Crystal, Space group, Case, Method, Remark, Result
zircon (ZrSiO4), -, "Al_{Si}–H_{i} center, charge 0, C1 symmetry, local vibrational mode: the 3rd highest of 4, a bend or wag of H across its bond to O, in a phonon gap", DFT-r2SCAN, -, fractional contribution of the defect's hydrogen atom to the kinetic energy of the mode 0.74; normalized kinetic energy distribution (KED) weight in the mode for a neighboring O atom 0.98 Å away from the defect's H 0.12; inclination to the c axis of the motion of the hydrogen atom in the defect 20 °
diffusion of the interstitial C along the coincidence interface of tetragonal MoSi2(110) with N-terminated WC-type TaN(0001), -, "matched at 4:9 surface cells, rotated by 0.1°, TaN strained by 2.8% and 2.5%", DFT-r2SCAN, "this method missed its lab check; an idealized interface; metastable, as the host can rebuild around the defect; some host atoms leave their sites in the lowest form", "diffusion barrier along [-111] 1.86 eV; in-plane diffusion barrier ⊥ [-111] 1.86 eV; minimum migration barrier over directions, relative to the bulk value 1.34 eV; migration barrier in the easiest direction minus the bulk's, plus the segregation energy -2.05 eV"
surface step CpAlH2(a) → AlH2(a) + Cp(a) on a RuAl(110) slab terminated by both Al and Ru, -, -, RPBE//rev-vdW-DF2, "this method puts whole depositions too far uphill; an adsorbate's ring lies on the surface, and has nearly left its metal", reaction energy for separately adsorbed reactants and products 0.05 eV
interstitial O near the interface of HfO2 on GaN(0001), -, "1.0 Å into the amorphous HfO2 from interface 1, the Ga face, (0001), of GaN against HfO2, bonded to 2 Ga + 1 N at charge +2, bonded to 1 Ga + 2 Hf at charge -2, Fermi level at the VBM of GaN, against O2 molecules", DFT-r2SCAN, one site in one model; the defect moves or rebonds away from this site; not checked against measurements, formation energy (q = 0) 0.59 eV
gaseous Ti(NMe2), -, name: (dimethylamido)titanium, binary-encounter-Bethe (BEB) theory on G0W0 levels//ωB97X-D3(BJ), not checked against measurements; a ground state's spin is unsure, maximum total electron ionization cross section σ_max 14.5 Å²; incident electron energy at maximum ionization cross section 67 eV
TiB2, P6/mmm, "rhenium diffusion by exchange with a vacancy, on Ti's site, paired with a vacancy of Ti", DFT-r2SCAN, -, Bader charge of Re in the lowest-energy configuration 0.65 e; magnetic moment of Re in the lowest-energy state 0 μB; relaxation volume Ω_rel of the lowest-energy state -3.5 Å^3; shortest Re-B distance in the lowest-energy state 2.35 Å; shortest Re-Ti distance in the lowest-energy state 3.01 Å
CdTe (F-43m) with Br on 6.25% of the Te sites (9.0×10²⁰ cm⁻³), -, "periodic array of neutral dopants, at the undoped r2SCAN+rVV10 lattice, no spin-orbit coupling", HSE06 on r2SCAN geometries, this method missed its lab check; the Fermi level is uncertain; the sampled k-points may miss some valleys, "Fermi level position with respect to the valence band edge (EF − Ev) 2.611 eV; increase in the optical gap ΔEg,opt 1.206 eV"
CdTe, -, B_{Cd} defect, DD-RSH-CAM, this method missed its lab check, maximum stable charge state 1 e; q_min (lowest stable charge state) 0.00 e
aqueous cleavage of the Si-O bond of SiF-O at a bridgehead of the cage Si(OSiH2O)3SiH (a cluster model of SiO2) by HF2⁻, -, "3 further explicit waters, etchant at 1 mol/L, associative path", LC-ωPBE-D3(BJ)/SMD//B3LYP-D4, this method missed its lab check, "relative Gibbs energy of the pre-reactive complex (25 °C, separated reactants as zero) 29.5 kJ/mol; free energy of the Si–F bond-forming transition state TS1 relative to the isolated reactants at 25 °C 51.7 kJ/mol; Gibbs free energy change for forming the intermediate adduct from the separated reactants at 25 °C 20.6 kJ/mol; free energy of the second transition state (Si–O bond breaking and hydrogen transfer) with respect to the isolated reactants at 25 °C 43.7 kJ/mol; Gibbs free energy of the product complex relative to the separated reactants at 25 °C -6.1 kJ/mol"
MgO, Fm-3m, "Sc on Mg's site next to Ti on Mg's site, charge 0, spin 3/2, about C2v symmetry, nucleus: Ti with 6 O at 2.17 to 2.23 Å, part of the defect and with the most spin", DD-PBE0 on HSE06 geometries, "not checked against measurements; the sign means little, as η is near 1", e²qQ/h of ⁴⁷Ti -22.5 MHz
"Si0.5Ge0.5(100)-(2×1), with one H on each dimer atom, then modified (H replaced by Cl: 4.9 per nm²)", -, "recoil ejection of SiCl from the surface, kick along the outward normal to the group SiCl as a whole, which has 3 Si-Ge bonds to the surface and whose Si lies 2.03 Å below the highest atom, 1.22 nm² cell at 0 K, one trajectory after a recoil of 7.965 eV", r2SCAN molecular dynamics, -, vertical displacement of SiCl at 12.22 fs 0.59 Å; vertical displacement of SiCl at 23.82 fs 1.08 Å; vertical displacement of SiCl at 36.7 fs 1.53 Å; vertical displacement of SiCl at 54.3 fs 2.04 Å; vertical displacement of SiCl at 74.1 fs 2.55 Å; vertical displacement of SiCl at 96.1 fs 3.04 Å
"ZnO with dual cation substitution by Li (4.17%) and Sc (4.17%) in the layered-hexagonal (h-BN-type) phase, layers held planar", -, "stress-free, one quasi-random Zn44Li2Sc2O48 cell", r2SCAN+rVV10, -, effective coordination number (ECN) of Zn 4.4; average bond length of Zn 2.023 Å; effective coordination number (ECN) of Li 4.2; average bond length of Li 2.034 Å; effective coordination number (ECN) of Sc 4.8; average bond length of Sc 2.039 Å
amorphous Ga-Zn-O with Ga:Zn = 2:1, -, "Ga atom (with a share of the trapped electrons; neighbours O at 1.82, 1.88 and 1.93 Å; nearest metal Ga at 2.44 Å; 5.41 Å from the defect) at interstitial H (charge -1; as a hydroxyl; nearest metals Ga at 2.4 Å, Zn at 2.5 Å, Zn at 2.7 Å, Ga at 3.2 Å and Ga at 3.2 Å)", DFT-r2SCAN, "not checked against measurements; a learned potential made the glass; metals trap two of the electrons; without the cell's charged background, about 0.2 eV higher per unit of positive charge; with the core hole its sign may differ", "Ga 1s binding energy shift in the initial-state approximation, relative to the Ga mean in the pristine film -0.39 eV; initial-state contribution to the Ga 1s binding energy shift, referenced to the same atom with no defect present -0.01 eV"
"V-substituted SiGe (F-43m, 3.12% V occupancy on the Ge site, 7.3×10²⁰ cm⁻³)", -, "ordered alloy, periodic array of neutral dopants, at the undoped r2SCAN lattice, no spin-orbit coupling", LAK on r2SCAN geometries, not checked against measurements, EV − EF 0.184 eV; depth of EF below the CB edge 1.402 eV
thermal MoSi2 ALD cycle MoBr4/purge/SiH3Cl/purge on Si-terminated hex-MoSi2(10-11), -, "doses: 10 Pa for 2 s then 100 Pa for 10 s, with 5 s purges", a mean-field microkinetic model on optB88-vdW//rev-vdW-DF2 (worse than guessing on published processes), "this model missed its lab check; growth from the precursor alone may be false; some by-products' volatility is assumed; saturation is unsure, as dense layers rebuild the surface; self-limited growth, off the film's composition, with solid MoBr2 favoured", net growth per cycle of molybdenum at a deposition temperature of 200 °C 0.15 atoms/nm²; net growth per cycle of silicon at a deposition temperature of 200 °C 0.051 atoms/nm²
CH3CH2OH(ads) → CH2CH2OH(ads) + H(ads) on Rh(111) at a F precoverage of 9.9 nm⁻², -, 1.01 nm² cell, harmonic transition-state theory on rev-vdW-DF2, this method missed its lab check on clean surfaces' barriers, "decadic logarithm of the forward rate coefficient in s⁻¹ at 200 °C 4.4; decadic logarithm of the forward rate coefficient in s⁻¹ at 300 °C 5.7; decadic logarithm of the forward rate coefficient in s⁻¹ at 400 °C 6.6; common logarithm of the rate constant of the back reaction in s⁻¹ per site, at 300 °C and unit coverages 10.2"
4H-SiC, P63mc, "B on Si's site next to S on C's site, 4H polytype, charge 0, spin 1/2, on the hexagonal site of C and the hexagonal site of Si, about Cs symmetry, nucleus: Si with 4 C at 1.88 to 1.89 Å, 5.65 Å from the atom with the most spin", DD-PBE0 on HSE06 geometries, the cell is far too small for this state; sensitive to the k-mesh, site spin magnetisation (Voronoi-cell integration) 0.013 electrons
amorphous 3:2:1 indium-gallium-zinc oxide, -, "O atom (bonded to 2 In and 1 Ga; to 2 In and 2 Ga without the defect; 2.98 Å from the defect) at an O vacancy holding one H (charge +1; as H on metal; the missing O was bonded to 1 In, 1 Ga and 2 Zn; nearest metals Ga at 1.9 Å, Zn at 2.3 Å, In at 2.5 Å, Zn at 2.6 Å and Ga at 3.2 Å)", HSE06 on r2SCAN geometries, such values missed their lab check; a learned potential made the glass; includes a lasting rearrangement of the glass, ¹⁷O NMR quadrupolar coupling parameter C_Q 5.38 MHz
KTaO3, Pm-3m, "cubic perovskite structure, in tension along [110], other stresses relaxed", DFT-r2SCAN, "run without spin, though a magnetic state lies lower at the highest stress; past the first instability in r2SCAN", shortest K–O bond length at peak stress among bonds present in the unstrained crystal 2.69 Å; longest K-O distance at maximum stress among pairs that are neighbours in the undeformed lattice 3.88 Å; shortest Ta–O bond length at peak stress among bonds present in the unstrained crystal 1.94 Å; longest Ta-O distance at maximum stress among pairs that are neighbours in the undeformed lattice 2.36 Å
amorphous Al2O3 film on amorphous SiO2, -, O atom (bonded to 3 Al at 1.78 to 1.83 Å; 2.5 Å from the defect's centre; 0.6 Å into the amorphous Al2O3 from the interface) at interstitial H (charge -1; 1.4 Å into the amorphous SiO2 from the interface) in a stack, HSE06 ΔSCF, atoms' shifts narrowly missed their lab check; one small model of the interface, O 1s CLS vs. the same atom with the defect absent -0.93 eV
"Al0.75Sc0.25N (wurtzite), O content 6.25% of anion sites, compensating cation vacancies 2.08% of cation sites", -, "(0001) film at -2% biaxial strain, one quasi-random Al35Sc12N45O3 cell, lowest unconstrained path found for polarization reversal in 48 formula units", HSE06 on r2SCAN+rVV10 geometries, -, computed band gap Eg (at the transition state) 4.43 eV
"polar orthorhombic (Pca21) HfO2 with Y on 12.5% of the cation sites and compensating vacancies on 3.12% of the O sites, with the dopants filling adjacent cation planes in turn, normal to the polar phase's b axis", -, "stress-free, Hf28Y4O62 cell, uniform polarization reversal with oxygen crossing the cation planes, through Pbcm", r2SCAN+rVV10, not checked against measurements, "ΔEsw (switching barrier) 165.5 meV per formula unit; relative energy of the reversed state (initial state = 0, dopants not redistributed) 17.6 meV per formula unit; switched charge density along c divided by two (Ps) 69.3 μC/cm2"
gas-phase abstraction Ir(MeCp)(chd) + F → Ir(cyclo[CH2CHCHCHCHCH])(MeCp) + HF, -, "chd: 1,3-cyclohexadiene", ωB97M-V//ωB97X-D3(BJ), this method missed its lab check on transition metals' reaction enthalpies, ΔH of reaction at 298 K -184.3 kJ/mol; Gibbs free energy of reaction at 100 °C and 1 bar -193.6 kJ/mol; Gibbs free energy of reaction at 200 °C and 1 bar -196.4 kJ/mol; Gibbs free energy of reaction at 300 °C and 1 bar -199.4 kJ/mol; Gibbs free energy of reaction at 400 °C and 1 bar -202.5 kJ/mol
diamond (C), -, "As_{C}–C_{i} center, charge 0, spin 1/2, about Cs symmetry", PBEsol on HSE06 geometries, its atoms moved far from the named sites, net spin magnetization summed over all As sites 0.00 electrons; net spin magnetization summed over all C sites 1.00 electrons
pristine β-Ga2O3(010), -, "Br atom (bonded to 2 Ga of the surface) of reacted HBr (split into Br (on Ga) and H (on O)), coverage 0.73 per nm²", HSE06 ΔSCF on r2SCAN+rVV10 geometries, "not checked against measurements; the surface is metastable, as it has a lower form; other products may be lower", chemical shift ΔEb of the bromine 3d5/2 binding energy relative to bromine bonded to hydrogen in HBr vapour -1.59 eV
Ga3AlP4, P-43m, "Si_{P} defect, an ordered alloy, with the pure elements as reservoirs", r2SCAN with HSE06 band edges, not checked against measurements, defect formation energy at mid-gap 1.76 eV; equilibrium charge state for a mid-gap Fermi level -1 e
heterostructure of SiO2 on 4H-SiC with (11-20) substrate orientation, -, O atom (bonded to 1 C at 1.42 Å and 1 Si at 1.68 Å with an angle of 116°; 1.4 Å from the defect's centre; 0.4 Å into the amorphous SiO2 from the interface) at a Si vacancy (charge +1; spin moment 1 μB; 0.7 Å into the 4H-SiC from the interface) in a stack, HSE06 ΔSCF, atoms' shifts narrowly missed their lab check; one small model of the interface; the mean of any spin-split line; includes a wider rearrangement of the stack; atoms move off their sites, O 1s CLS vs. the same atom with the defect absent 0.86 eV
InAs, F-43m, "under a constant hydrostatic tension of 2 GPa, in tension along [111], other stresses relaxed, stress and strain counted from the hydrostatic state", DFT-r2SCAN, -, relative change in volume ΔV/V0 under 14.1% tensile strain 10.9 %; relative change in volume ΔV/V0 under 15% tensile strain 11.8 %; relative change in volume ΔV/V0 under 16.2% tensile strain 13.2 %; relative change in volume ΔV/V0 under 17.5% tensile strain 14.6 %
AlSb, -, "O_{Sb} defect, charge +1, O relaxed off the site", DFT-r2SCAN, -, O off-site displacement Δr 0.94 Å
"initially bare Si(111), with adatoms and rest atoms (2×2), after adsorbing 2.6 F per nm²", -, "removal of one surface atom as SiF2(g), 1.53 nm² cell", RPBE//r2SCAN+rVV10, "not checked against measurements; a rebuilt layer, which a real surface needn't reach; an upper bound", "energy of removal at the most favourable site found, using surface ligands where any are needed 3.31 eV"
hexagonal La2O3, P-3m1, "Fe on La's site, charge 0, spin 5/2, about C3v symmetry, nucleus: Fe with 4 O at 1.90 to 1.93 Å, part of the defect and with the most spin", r2SCAN on HSE06 geometries, -, site spin magnetisation (Voronoi-cell integration) 4.064 electrons
NbAl3, I4/mmm, "Bi on Al's site, the lowest of the inequivalent sites", optB86b-vdW on r2SCAN geometries, not checked against measurements, solution energy of Bi relative to bulk Bi and bulk Al 2.31 eV